According to RPBE, Sn on Ta's site next to a vacancy of Ta in θ-TaN (P-6m2) (in the lowest form on its migration path) (remark: not checked against measurements) has a local moment on the solute of 0.0 μB and a change in the total moment from the defect of 0.0 μB.